{"formula": "InAuCa2", "sg": "P4/mmm", "xc": "r2SCAN", "resistivity times mean free path along worst axis [×10⁻¹⁶ Ω m²]": 14.9}